DFT results

- Rh (rhodium) (space group Fm-3m, cubic), H interstitial defect, 108-atom host supercell: r2SCAN meta-GGA Bader charge on H -0.08 e, shortest H-Rh interatomic distance 1.94 angstrom, coordination number of H 6, trace of the relaxation volume tensor 2.5 Å3, hydrostatic component of the elastic dipole, Tr(P)/3 4.4 eV
- AlH3(N(CH3)3) adsorbed on Al-terminated RuAl(100) precovered with 5.6 Cl per nm², periodic surface cell of 1.07 square nanometres: r2SCAN+rVV10//rev-vdW-DF2 (remark: the same calculation in rev-vdW-DF2 missed its lab check on clean surfaces; the search may have missed a lower arrangement of the layer) surface binding energy of the adsorbate, E_b (negative if bound) -3.54 eV, ΔΔE_ads vs. clean surface (positive = weaker binding) -1.20 eV
- hydroxylated m-ZrO2(-111) at a bridging OH coverage of 4.5 nm⁻², Br atom (in Br3Zr; bonded to Zr) of the adsorbed product of the step O-H* + ZrBr4 → O-ZrBr3* + HBr, surface coverage 0.75 nm⁻²: HSE06 ΔSCF on r2SCAN+rVV10 geometries (remark: its lab check passed, but had no case like this; the product may have lower forms) E_B(Br 3d5/2) (adsorbate-free surface E_vac = 0, calibrated to one experimental line) 73.41 eV
- H interstitial in an amorphous In-Ti mixed oxide (In:Ti = 5:1 by moles of metal), charge +1, hydroxyl O bonded to Ti at 1.99 Å and In at 2.18 and 2.31 Å, next O at 1.62 Å from H: r2SCAN meta-GGA (remark: a learned potential made the glass; this method's wavenumbers just missed their lab check) harmonic O-H stretching frequency 3061 1/cm, O-H bond length 0.995 angstrom, Bader charge on H 0.63 e
- elementary step *SiCl2F → *SiCl2 + *F on tetragonal-phase MoSi2(110) with mixed Mo/Si termination: harmonic transition-state theory on rev-vdW-DF2 (remark: this method missed its lab check on barriers; no saddle was found on the path) log10 k_b (s⁻¹ per site, unit coverages) at 300 °C 11.6
- vitreous Hf2Si2O5N2, one triplet O2 molecule: rev-vdW-DF2 on r2SCAN+rVV10 geometries (remark: not checked against measurements; a learned potential made the glass; the search can miss sites where the gas takes an electron or reacts; for the intact gas, which may also react with the glass; may be too low, as a cell with no path isn't counted; in some cells what the saddle joins is unconfirmed, or the gas is partly an ion, which semilocal DFT favours, or some of the gas's spin passes to the glass, or the top is approximate, as no saddle converged) median permeation barrier over 4 cells (highest point on the lowest-barrier path through the glass, relative to the free gas) 2.29 eV, median E_a for diffusion (highest transition state on the easiest route through the glass vs. the most stable site, n = 4 cells) 2.43 eV
- a bilayer of ZrSSe (Se-Zr-S from the bottom) on SnS2 in AbC AcB stacking, sites lettered from the bottom, anions in capitals, strained to a common lattice: r2SCAN+rVV10 (remark: not checked against measurements) VB edge position at Γ relative to E_vac on the upper side -6.116 eV, fraction of the VBM probability density in layer 1 from the bottom 0.00 %, fraction of the VBM probability density in layer 2 from the bottom 100 %, M-valley conduction band edge E_c relative to the vacuum level on the upper side -5.268 eV, layer 1 contribution to the CBM (layers counted from the bottom) 30 %, layer 2 contribution to the CBM (layers counted from the bottom) 70 %
- GaAs (gallium arsenide), H interstitial defect adjacent to a substitutional Te impurity at the As site, global-minimum configuration found for each charge state: HSE06 hybrid DFT (remark: the pair may not be bound) defect relaxation volume in charge state +2 at E_F = E_VBM 27.7 Å3, charge-state +2 relaxation volume, Fermi level pinned to the conduction band edge 65.5 Å3, minimum dE_f/dε over defect orientations for biaxial tensile strain in the (001) plane, q = +2, E_F at the VBM -148 meV/%, (dE_f/dε_∥)_max over orientations, (001) biaxial strain, tension positive, q = +2, E_F = E_VBM -132 meV/%, minimum ∂E_form/∂ε over orientations, uniaxial tension along [110] with lateral relaxation, charge state +2, Fermi level at E_v -87 meV/%, formation energy change per unit tensile strain under [110] uniaxial stress, highest value over orientations, q = +2, E_F at the valence band maximum -59 meV/%
- hydroxylated α-cristobalite SiO2(101) (single silanols, 4.9 OH/nm²), band of the bend of CH bonded to two C and Ru (mixed with the C-C stretch of CH bonded to two C and Ru; the 3rd highest in wavenumber of 5 such; 2 modes per cell) at the reacting site before the step O-Ru(C5H5)* + H2O → O-Ru(OH)* + CpH (earlier: RuCp2 binds at O-H and loses Cp as CpH), slab model with a cell area of 1.6 nm²: DFT (PBEsol) (remark: not checked against measurements) infrared band strength per cell for out-of-plane polarisation 0.2 km/mol
- hydroxyl-terminated wurtzite ZnO(0001) with bridging OH at a surface density of 5.6 nm⁻², C atom (in C5H13InNO; bonded to 3 H and N; one of 2 alike) of the adsorbed product of the step O-InMe(dmp)* + H2O → O-In(OH)(dmp)* + CH4 (earlier: InMe2(dmp) binds at O-H and loses Me as CH4; dmp = 3-dimethylaminopropyl), surface coverage 0.92 nm⁻²: r2SCAN on r2SCAN+rVV10 geometries (remark: the slab has an unscreened polarization field; the product may have lower forms) ground-state QTAIM charge of C 0.36 e, final-state partial charge on C from Bader analysis, including the charge of the core hole -0.78 e, ΔN_Bader of the adsorbate (core-hole state minus ground state, overestimates charge transfer) 0.11, initial-state ΔBE(C 1s) range across like atoms (max − min) 0.09 eV
- AlN (aluminum nitride), substitutional S impurity at the N site adjacent to a substitutional C impurity at the N site, charge +1, spin 1/2, about Cs symmetry, nucleus: Al with 4 N at 1.88 to 1.90 Å, 4.76 Å from the atom with the most spin, mean of 2 alike: HSE06 hybrid DFT (remark: the isotropic part lacks core polarization) smallest-magnitude principal component of A(²⁷Al) 2.64 MHz, principal ²⁷Al hyperfine coupling of second-largest magnitude 2.81 MHz, ²⁷Al principal hyperfine constant A_ii (largest in magnitude) 5.78 MHz
- amorphous Ga-Zn oxide (Ga:Zn = 1:5), O atom (bonded to 3 Zn; 3.62 Å from the defect) at an O vacancy (charge 0; the missing O was bonded to 4 Zn; nearest metals Zn at 1.5 Å, Zn at 1.7 Å, Zn at 2.4 Å, Zn at 2.9 Å and Zn at 3.0 Å): r2SCAN meta-GGA (remark: such values missed their lab check; a learned potential made the glass; includes a lasting rearrangement of the glass) ¹⁷O C_Q 3.98 MHz, quadrupole asymmetry parameter η 0.67
- diamond cubic Si (space group Fd-3m), S on Si's site next to Te on Si's site, net spin 0 μB at charge +2 and 1 μB at charge +1: DD-r2SCAN mass-weighted structural difference ΔQ = (Σ m_i ΔR_i²)^½ between charge states +2 and +1 0.54 amu^½ Å, largest shift in atomic position between the relaxed +2 and +1 charge states 0.03 angstrom
- clean GaN(10-10) surface, intact adsorbed MeOH, surface coverage 1.01 nm⁻²: r2SCAN on r2SCAN+rVV10 geometries (remark: at best metastable, as a reacted form is lower) vacuum-level shift upon adsorption (vs. the adsorbate-free surface) -0.90 eV
- Sn-substituted anatase TiO2 (I41/amd) ([Sn] = 4.6×10²⁰ cm⁻³, 1.56% of Ti sites), periodically doped with neutral impurities, r2SCAN cell parameters from before doping, excluding SOC: LAK on r2SCAN geometries (remark: not checked against measurements) electron–dopant scattering potential (rms matrix element × cell volume) for states 0.66 Å⁻¹ apart and 0.12 eV from the band edge 59 eV Å³
- H-terminated 4H-SiC(000-1) (one H per surface C atom), etch step (*Si)3CH + NF2(g) → (*Si)3C• + NHF2(g) (NF2• taking H), lateral cell size: 0.98 nm²: transition-state theory on rev-vdW-DF2//r2SCAN+rVV10 (remark: r2SCAN+rVV10 missed its lab check on barriers; on the hexagonally stacked one of this polytype's two terraces; semilocal DFT tends to lower or remove radicals' barriers; the products lie above the transition state) log10 of the rate of passage through the TS in s⁻¹ per free site from the gas-phase reactant at 1 Torr and 25 °C -6.1, log10 of the rate of passage through the TS in s⁻¹ per free site from the gas-phase reactant at 1 Torr and 250 °C -2.4, log10 of the rate of passage through the TS in s⁻¹ per free site from the gas-phase reactant at 1 Torr and 600 °C -0.1, log10 of the rate constant in s⁻¹ for reaction from the adsorbed state at 25 °C 1.0, log10 of the rate constant in s⁻¹ for reaction from the adsorbed state at 250 °C 5.5
- anatase titanium dioxide (space group I41/amd, tetragonal), substitutional Cr impurity at the Ti site, charge +1, spin 1/2, about Cs symmetry, nucleus: Cr with 6 O at 1.63 to 2.07 Å, part of the defect and with the most spin: PBEsol on HSE06 geometries Voronoi atomic spin population ρ 0.998 electrons
- Pca2₁ Hf0.5Zr0.5O2 with Mg on 6.25% and W on 6.25% of the cation sites, σ = 0, single SQS configuration, Hf14Zr14Mg2W2O64: r2SCAN+rVV10 ECN(Mg) 6.1, mean Mg bond length 2.137 angstrom, ECN(Hf) 6.6, mean Hf bond length 2.125 angstrom, ECN(Zr) 6.6, mean Zr bond length 2.139 angstrom
- AgCl (100), top Ag atom (originally bonded to 4 Cl) carrying 1 DME (DME = 1,2-dimethoxyethane), in-plane supercell area: 1.81 nm2: r2SCAN+rVV10 (remark: the whole slab distorted, so it may not be the real surface) net Bader charge on the Ag atom 0.63 e, total ligand charge by Bader partitioning 0.04 e, outward displacement of the Ag atom 0.18 angstrom, shortest silver–surface bond length 2.68 angstrom, number of surface bonds retained by the Ag atom 4
- elementary step CNH* → NH* + C* on Ni2Al3(10-11) with Al termination: harmonic transition-state theory on rev-vdW-DF2 (remark: this method missed its lab check on barriers) log10 of the forward rate constant in s⁻¹ at 200 °C 2.8, log10 of the forward rate constant in s⁻¹ at 300 °C 4.6, log10 of the forward rate constant in s⁻¹ at 400 °C 5.9, log10 k_b (s⁻¹ per site, unit coverages) at 300 °C -9.5
- amorphous ternary oxide containing gallium and zinc in a mole ratio of 2 to 1, O atom (bonded to 3 Ga; 2.92 Å from the defect) at an O vacancy holding one H (charge +1; as H on metal; the missing O was bonded to 2 Ga and 1 Zn; nearest metals Ga at 1.8 Å, Zn at 2.1 Å, Ga at 2.7 Å, Ga at 3.6 Å and Ga at 3.6 Å): HSE06 on r2SCAN geometries (remark: such values missed their lab check; a learned potential made the glass) ¹⁷O C_Q 6.21 MHz
- H3O⁺-mediated Zn–S bond hydrolysis in Zn(OH)(H2O)2–SH (ZnS cluster model) in aqueous solution, with 3 extra water molecules treated explicitly, 1 mol L⁻¹ etchant, via hydrolysis: PBE0-D3(BJ)/SMD//B3LYP-D4 (remark: this method missed its lab check; the change with temperature is unreliable; the metal has fewer neighbors than in many solids, so may react far more easily than its film; the metal may hold too few waters; ωB97M-V's barriers on metals are below measured ones) log10 of the per-bond transition state theory rate in s⁻¹ at 80 °C in 1 M etchant 3.2, log10 of the per-bond transition state theory rate in s⁻¹ at 160 °C in 1 M etchant 5.0
- gaseous HfO, name: hafnium monoxide: B2GP-PLYP-D3(BJ)//ωB97X-D3(BJ) (remark: this method's mean absolute error is over its lab check's limit; includes a large, rough spin-orbit shift) adiabatic EA 0.46 eV
- reaction Al(CH3CH(CH2)CH3)Cl* → AlCl* + CH3CH(CH2)CH3* on Al/Cu-terminated θ-CuAl2(101): RPBE//rev-vdW-DF2 (remark: this method puts whole depositions too far uphill) ΔE of reaction with adsorbates at infinite separation -0.07 eV
- F-43m phase of GaSb with S-for-Sb substitution at 6.25% of the Sb positions (doping level 1.1×10²¹ cm⁻³), neutral dopants in a periodic supercell, lattice constants fixed at the undoped r2SCAN+rVV10 values, without SOC: LAK on r2SCAN geometries (remark: the same calculation in HSE06 missed its lab check; the band is ill-defined at some k-points; the mass is rough, as the band is strongly mixed; the sampled k-points may miss some valleys) optical (conductivity) effective mass of electrons 0.238 m_0, ω_p (unscreened) 2.52 eV
- HfC (hafnium carbide) (space group Fm-3m, cubic), vacancy-assisted Pd migration, at a Hf lattice site with a paired Hf vacancy, rich limits bounded by the pure elements or by spontaneously forming vacancies, no competing compounds included: PBEsol on r2SCAN geometries (remark: the same calculation in r2SCAN missed its lab check; a lower path may be missing; diffusion in real samples may be far faster) diffusion activation energy at the equilibrium vacancy concentration under Hf-rich conditions 11.35 eV, diffusion activation energy at the equilibrium vacancy concentration under C-rich conditions 10.13 eV
- GeTe (germanium telluride) (space group R3m, rhombohedral), polar rhombohedral structure, in compression along [2-1-10], other stresses relaxed: HSE06 on r2SCAN geometries (remark: past the first instability in r2SCAN; on a coarse k-mesh that may miss the band edges) band-gap energy at the highest point of the r2SCAN stress–strain curve 0.00 eV
- non-crystalline In–Ga–Zn oxide with [In]:[Ga]:[Zn] = 3:1:1, O atom (neighbours In at 2.00 Å (which has 5 O), In at 2.02 Å (5 O), In at 2.07 Å (6 O)), defect-free, melt-quenched sample 7, broadened by 1 eV, energy scale aligned to the experimental peak of ZnO: LAK with a full core hole on r2SCAN geometries (remark: such values missed their lab check; a learned potential made the glass) rising-edge energy at 0.25 Mb in the O K-edge absorption spectrum 531.26 eV, O K-edge XAS intensity-weighted average energy (IWAE, 528–548 eV) 538.68 eV, O K-edge NEXAFS peak position (1st of 3) 533.1 eV, O K-edge NEXAFS peak energy (2nd peak out of 3) 539.7 eV, O K-edge absorption peak energy (3rd of 3 peaks) 542.7 eV
- vitreous GeSe, reaction Ge-Ge + CH3OH → Ge-OCH3 + H-Ge of one molecule with one Ge-Ge bond, at the bond with the lowest TS energy found: r2SCAN on r2SCAN+rVV10 geometries (remark: barely checked against measurements; a learned potential made the glass; probably about 0.2 eV too low, to judge by coupled cluster on molecules; a higher saddle may lie on the way) reaction barrier measured from the molecule's most stable state beside the bond 0.63 eV
- C-doped InP (F-43m, 3.1×10²⁰ cm⁻³, 1.56% of In sites substituted), periodic array of neutral dopants, undoped r2SCAN+rVV10 lattice, site symmetry 3m, no SOC: TASK on r2SCAN geometries (remark: not checked against measurements; another form is close in energy, and other methods may prefer it; the conduction band edge is ill-defined) change in energy on doping of the lowest component of the split majority-spin conduction band edge -0.379 eV, spectral weight of the lowest level arising from conduction-band-edge splitting in the majority-spin channel 43 %, doping-induced shift of the second-lowest majority-spin CBM sublevel 0.225 eV, spectral weight of the second-lowest level into which the conduction band edge splits, majority spin 51 %
- interstitial H near the Ge(001)/SiO2 interface, within amorphous SiO2, 5.6 Å off interface 2, attached to 1 O in charge state q = +1, to 1 Si in charge state q = -1: HSE06 hybrid DFT (remark: one site in one model; one charge is only metastable; its depth differs with its charge; this method missed its lab check; includes rebonding) mass-weighted atomic displacement on charge capture or emission, ΔQ (+1/-1) 9.3 amu^½ Å
- gaseous Sc(vinyl)3, name: trivinylscandium: ωB97X-D3(BJ) center–ligand internuclear distance R(Sc–C) 2.143 angstrom, minimum bond angle θ(C–Sc–C) 120 degrees, maximum C–Sc–C valence angle 121 degrees